DFT results

## LuSc2TaO7 in C2221, No. 20
PBEsol results
remark: doubtful
m_h* (harmonic average over directions): 1.711 m_0

## GeAs, two-dimensional crystal
r2SCAN results
m_h* (harmonic average over directions): 0.440 m_0